polar Pca2₁ phase of HfO₂ with 6.25 cat.% Gd and compensating vacancies on 1.56% of O sites, (001) film at +3% biaxial strain, one quasi-random Hf30Gd2O63 cell
functional: r2SCAN+rVV10
density (ρ): 9.886 g cm⁻³
effective polar phonon frequency ω_eff: 264 cm⁻¹

bare Ir(111), ordered monolayer of the phosphonic acid C12H27O3P (R-PO(OH)2 → RPO3H* + ½ H2, R = dodecyl), 4.49 molecules per nm², 2 per cell
functional: optB88-vdW on rev-vdW-DF2 geometries
remark: not checked against measurements; a thicker slab probably binds a little more strongly
reaction energy per molecule relative to the uncoated surface and gas-phase molecules (negative = favorable): -2.65 eV

the reaction SiHF* → SiH* + F* on Si-terminated tetragonal WSi2(112)
functional: harmonic transition-state theory on rev-vdW-DF2
remark: this method missed its lab check on barriers; the surface itself rearranges
log10 of the forward rate constant in s⁻¹ at 200 °C: 6.2
log10 of the forward rate constant in s⁻¹ at 300 °C: 7.3
log10 of the forward rate constant in s⁻¹ at 400 °C: 8.1
lg(k_rev/s⁻¹) at 300 °C, site-normalised, unit coverages: 4.5

gaseous Se(iPr)2, name: diisopropylselenium
functional: CCSD(T)//ωB97X-D3(BJ)
remark: not checked against measurements
adiabatic ionisation potential (AIP): 7.94 eV

the gas-phase dissociation ReO3(OH) → ReO3 + OH
functional: r2SCAN-D4//ωB97X-D3(BJ)
remark: not checked against measurements
bond dissociation energy at 0 K: 4.71 eV

Ce-doped polar orthorhombic ZrO₂ (Pca2₁) with Ce on 6.25% of cation sites, (001) film at -1% biaxial strain, one quasi-random Zr30Ce2O64 cell, single domain, axis 1 the long one and 3 along the polarization as counted from fluorite
functional: r2SCAN+rVV10
remark: not checked against measurements
elastic stiffness C44: 87 GPa
elastic stiffness C55: 90 GPa
elastic stiffness C66: 129 GPa

h-BN (P63/mmc), Ce on B's site
functional: HSE
remark: a charge may not be stable; not checked against measurements
lowest stable charge state q: -2 e

Mo(NH₂)(CO)₄ bound to the (001) face of β-Mo₂N terminated by both molybdenum and nitrogen
functional: RPBE//rev-vdW-DF2
remark: the same calculation in rev-vdW-DF2 missed its lab check
ΔE_form, energy zero set by solid Mo and CH₄, H₂O, NH₃ and H₂ gases: 6.30 eV

low-density amorphous structure of InGaZnO₄ at 4.75 grams per cubic centimetre, O atom (of those within 4 Å) whose 1s level changes most at an O vacancy (charge +2)
functional: r2SCAN with a full core hole
remark: such values missed their lab check; a learned potential made the glass; some sites include a lasting rearrangement of the glass
O K-edge XAS onset energy averaged over 15 sites (at a cross section of 0.25 Mb, broadened by 1 eV, aligned to the experimental ZnO peak): 531.62 eV
min E_onset of the O K edge (15 sites, σ_abs = 0.25 Mb, broadening 1 eV, aligned to exp. ZnO peak): 529.89 eV
15-site maximum of the O K-shell photoabsorption threshold Eth (0.25 Mb crossing, 1 eV smearing, calibrated to the experimental ZnO peak position): 532.42 eV
site-to-site variation in the oxygen K-edge onset (1σ, 15 sites): 0.72 eV
E_centroid (O K-edge XAS, 528–548 eV, 1 eV broadening, calibrated to expt. ZnO peak, avg. of 15 sites): 538.48 eV
spectral centre of mass of the O K-edge absorption (528 to 548 eV, 1 eV smearing, calibrated using the measured peak of ZnO, minimum among 15 sites): 538.09 eV

wurtzite ZnO (P63mc), F on O's site next to Na on Zn's site, charge 0, atom: Na with 3 O at 2.16 to 2.18 Å and 1 F at 2.19 Å, part of the defect
functional: r2SCAN ΔSCF
remark: such values missed their lab check, which had only other elements
Na 1s core-level shift with respect to Na_Zn in the -1 charge state: 0.92 eV
initial-state term of ΔEB(Na 1s) (reference: Na on the Zn site, defect charge -1): 0.83 eV
final-state component of the Na 1s CLS (vs. Na_Zn with q = -1): 0.09 eV

gas-phase ion-pair formation e⁻ + ZrF(NMe2) → Zr(NMe2)⁺ (rearranged) + F⁻ + e⁻
functional: CCSD(T)//ωB97X-D3(BJ)
remark: not checked against measurements; a ground state's spin is unsure
thermochemical reaction threshold ΔE(0 K): 9.08 eV

non-crystalline Ga-Zn oxide of metal composition Ga:Zn = 1:2, Zn atom (neighbours O at 1.92, 1.99, 2.02 and 2.04 Å; H at 1.74 Å; nearest metal Zn at 2.82 Å; 1.74 Å from the defect) at interstitial H (charge 0; as H on metal; nearest metals Zn at 1.7 Å, Zn at 1.8 Å, Zn at 1.9 Å, Zn at 2.8 Å and Zn at 3.5 Å)
functional: LAK on r2SCAN geometries
remark: a learned potential made the glass; the structure isn't a minimum in HSE06; the isotropic part lacks core polarization; this form is never the stable one in HSE06
isotropic ⁶⁷Zn hyperfine coupling constant: -31.6 MHz
principal value of A(⁶⁷Zn) with the smallest magnitude: -23.1 MHz
intermediate-magnitude principal value of the ⁶⁷Zn hyperfine tensor: -27.0 MHz
⁶⁷Zn hyperfine tensor eigenvalue of greatest magnitude: -44.6 MHz

aqueous species SnCl₃(OH)₃²⁻, octahedral, singlet
functional: B3LYP-D4/C-PCM with no outer waters
maximum harmonic vibrational wavenumber: 3793 cm⁻¹

B1 MgO, F_O–F_O, in its lowest form at each charge
functional: DD-r2SCAN
remark: the pair may not be bound; not checked against measurements
charge-state +2 relaxation volume, Fermi level pinned to the valence band edge: 5.0 Å³
ΔV_rel (q = +2, EF = EC): 25.7 Å³
lower bound over defect orientations of the formation energy change per unit tensile biaxial strain in the (001) plane, charge +2, Fermi level at VBM: -86 meV/%
maximum dE_f/dε over defect orientations for biaxial tensile strain in the (001) plane, q = +2, EF at the VBM: -75 meV/%
strain sensitivity of the defect formation energy under [110] uniaxial tensile stress, signed minimum over orientations (q = +2, Fermi level at VBM): -42 meV/%
max ∂E_form/∂ε for [110] uniaxial stress, tension positive, maximum taken over orientations, charge state q = +2, εF = VBM: -35 meV/%

4H-SiC (P63mc) with As on 2.78% of the C sites (1.3×10²¹ cm⁻³), periodic array of neutral dopants, site beside 4 Si (hexagonal), at the undoped r2SCAN lattice, site symmetry 3m, no spin-orbit coupling
functional: LAK on r2SCAN geometries
remark: not checked against measurements; another form is close in energy, and other methods may prefer it
electron–dopant scattering potential (rms matrix element × cell volume) for states 0.79 Å⁻¹ apart and 0.40 eV from the band edge: 87 eV Å³

bare TiN(100) surface, reaction MoO2Cl2 → MoO2Cl* + Cl* at a full inhibitor layer of thiophene (bound by thiophene → C4H3S* + ½ H2; 3.9 per nm²), 1.78 nm² cell
functional: optB88-vdW//r2SCAN+rVV10
remark: not checked against measurements; an unconfirmed saddle; its electronic state is in doubt; other bonds change too
apparent activation energy relative to the separated reactants: -1.75 eV
shift of the transition-state energy by the inhibitor, inhibited less uninhibited surface, each at its best site: 1.74 eV